Formula & Symmetry & Case & Method & Lattice thermal conductivity (a) [W/(m K)] & Lattice thermal conductivity (b) [W/(m K)] & Lattice thermal conductivity (c) [W/(m K)] \\
\hline
CaIn2O6Ti & R3 & calculated at 300 K & r2SCAN meta-GGA & 7.8 & 7.8 & 7.2 \\